DFT results

YNi4Sb2 in P42/mnm, (001) surface, 10.0 Å film; DFT-PBEsol; γ_surf 1.56 J/m^2